{"formula": "cobalt", "sg": "P6_3/mmc", "case": "O interstitial migration, ferromagnetic, in the slowest direction, nearly isotropic", "xc": "RPBE + harmonic transition-state theory", "remark": "this method missed its lab check on diffusivities", "common logarithm of the diffusion constant in m² s⁻¹ at 100 °C": -18.0, "common logarithm of the diffusion constant in m² s⁻¹ at 400 °C": -12.9, "common logarithm of the diffusion constant in m² s⁻¹ at 800 °C": -10.6, "diffusion activation energy Q (from the slope of the Arrhenius plot at 400 °C) [eV]": 0.83, "common logarithm of the diffusion frequency factor D₀ in m²/s at 400 °C": -6.7}
{"formula": "amorphous indium gallium zinc oxide with an atomic ratio of In:Ga:Zn = 5:1:3", "case": "In atom (with a share of the trapped electrons; neighbours O at 2.15, 2.15, 2.22 and 2.28 Å; nearest metal Ga at 2.67 Å; 2.69 Å from the defect) at interstitial H (charge -1; as a hydroxyl; nearest metals Ga at 2.4 Å, In at 2.4 Å, In at 2.7 Å, Ga at 2.9 Å and In at 2.9 Å)", "xc": "r2SCAN", "remark": "such values missed their lab check, which had only other elements; a learned potential made the glass; the structure isn't a minimum in HSE06; metals trap two of the electrons, and in HSE06 such forms are almost never as stable as charge +1; includes a lasting rearrangement of the glass", "nuclear quadrupole interaction constant C_Q(¹¹⁵In) [MHz]": -292, "EFG asymmetry parameter η": 0.58}
{"formula": "cation-deficient wurtzite Al0.67Sc0.33N with 2.08% of cation sites vacant to compensate Ti on 6.25% of cation sites", "case": "stress-free, one quasi-random Al28Sc16Ti3N48 cell, single domain", "xc": "HSE06", "remark": "the same calculation in r2SCAN+rVV10 missed its lab check", "d33 [pm/V]": 39.9, "d31 [pm/V]": -13.2, "d15 [pm/V]": -1.1, "d33,f (clamped film, along c) [pm/V]": 18.50}
{"formula": "magnesium iridium arsenide (Mg4Ir7As6)", "sg": "Im-3m", "case": "r2SCAN structure", "xc": "PBEsol + Boltzmann transport with a constant mean free path", "remark": "not checked against measurements", "transverse Lorentz-force magnetoresistance Δρ/ρ (mean over three axes, B × MFP = 100 T nm) [%]": 5.4, "transverse Lorentz-force magnetoresistance Δρ/ρ (mean over three axes, B × MFP = 1000 T nm) [%]": 68, "longitudinal Lorentz-force magnetoresistance Δρ/ρ0 (three-axis mean, B × mean free path = 100 T nm) [%]": 2.7, "longitudinal Lorentz-force magnetoresistance Δρ/ρ0 (three-axis mean, B × mean free path = 1000 T nm) [%]": 28}
{"formula": "baddeleyite-type hafnium oxide", "case": "interstitial Mo atom, charge +3, spin 1/2, about C1 symmetry, nucleus: Mo with 7 O at 2.03 to 2.29 Å and 1 Hf at 2.50 Å, part of the defect and with the most spin", "xc": "HSE06", "remark": "transition-metal guests' couplings missed their lab check; the orbital term is left out, and may be large", "smallest-magnitude principal value of the ⁹⁵Mo hyperfine tensor [MHz]": -2.12, "⁹⁵Mo HFC tensor principal component (intermediate in magnitude) [MHz]": 53.1, "largest-magnitude principal value of the ⁹⁵Mo hyperfine tensor [MHz]": 95.5, "core contribution to the Fermi contact term of ⁹⁵Mo [MHz]": 14.5}
{"formula": "clean m-ZrO2(-111)", "case": "surface O atom (bonded to 2 Zr, and to C of the adsorbate; 0.1 Å above the adsorbate-free surface's top heavy atom) beside intact adsorbed Mo(CO)6, coverage 0.75 per nm²", "xc": "r²SCAN+rVV10", "minimum bond distance r_min(O–Zr) [angstrom]": 2.14, "largest bonded O–Zr distance [angstrom]": 2.32, "O–C bond length to the adsorbate [angstrom]": 1.32}
{"formula": "amorphous indium gallium zinc oxide with an atomic ratio of In:Ga:Zn = 3:1:2", "case": "In atom (with a share of the trapped electrons; neighbours O at 2.09, 2.23 and 2.27 Å; nearest metal In at 2.90 Å; 3.72 Å from the defect) at interstitial H (charge -1; as a hydroxyl; nearest metals Zn at 2.3 Å, Ga at 2.4 Å, Zn at 2.7 Å, In at 2.8 Å and Ga at 2.8 Å)", "xc": "HSE06 ΔSCF on r²SCAN geometries", "remark": "not checked against measurements; a learned potential made the glass; it may ionize in a larger cell; metals trap two of the electrons, and in HSE06 such forms are almost never as stable as charge +1; includes a lasting rearrangement of the glass; without the cell's charged background, about 0.2 eV higher per unit of positive charge", "EB(In 3d) − ⟨EB(In 3d, defect-free film)⟩ [eV]": -0.44}
{"formula": "Si(100)-2×1 fully covered by H-Si-Si-H dimers", "case": "recoil ejection of H from the surface, kick 25° from the outward normal at a random open azimuth to the H atom, which has 1 H-Si bond to the surface and is outermost, 1.18 nm² cell at 0 K, one trajectory after a recoil of 3.866 eV", "xc": "r²SCAN molecular dynamics", "ΔPE at 2.46 fs [eV]": 1.28, "ΔPE at 5.25 fs [eV]": 2.57, "ΔPE at 10.78 fs [eV]": 3.23, "ΔPE at 18.32 fs [eV]": 3.45, "ΔPE at 27.14 fs [eV]": 3.52}
{"formula": "Al2O3(0001) (α phase, clean surface)", "case": "ordered monolayer of the thiol C8H18S (R-SH → RS* + H*, R = octyl, H* on a surface anion)", "xc": "r²SCAN+rVV10 on rev-vdW-DF2 geometries", "remark": "not checked against measurements; a small difference, which magnifies errors", "reaction energy per additional molecule as coverage goes from 2.56 to 3.41 nm⁻² (negative if favourable) [eV]": -1.8, "reaction energy per additional molecule as coverage goes from 3.41 to 5.11 nm⁻² (negative if favourable) [eV]": -2.1}
{"formula": "reaction cyclo[CH(SiH)CHCHCHCH]* → (Cp)* + SiH* on Si-terminated ZrSi2(021) (axes c < a < b)", "xc": "r²SCAN+rVV10//rev-vdW-DF2", "remark": "the same calculation in rev-vdW-DF2 missed its lab check", "Ea from the adsorbed reactant [eV]": 0.40}
{"formula": "bare (0001) face of ruthenium", "case": "reaction [C6H5N]H* + AlEt3 → [C6H5N]AlEt2* + C2H6 (AlEt3 = triethylaluminium) at a full inhibitor layer of aniline (bound by aniline → C6H6N* + ½ H2; 1.9 per nm²), 1.57 nm² cell", "xc": "optB88-vdW//r²SCAN+rVV10", "remark": "not checked against measurements; a higher saddle may lie on the way", "ΔE‡ relative to the separated reactants [eV]": -0.69, "activation barrier relative to the adsorbed state [eV]": 1.10}
{"formula": "(011) nickel monosilicide surface", "sg": "Pnma", "case": "outer planes as cut: Ni2/Ni2/Si2/Si2 at depths of 0.0/0.4/1.1/2.1 Å, axes: 5.2 × 3.4 × 5.6 Å", "xc": "optB88-vdW//rev-vdW-DF2", "remark": "not checked against measurements", "E_surf (at mid-range chemical potentials) [J/m²]": 2.59}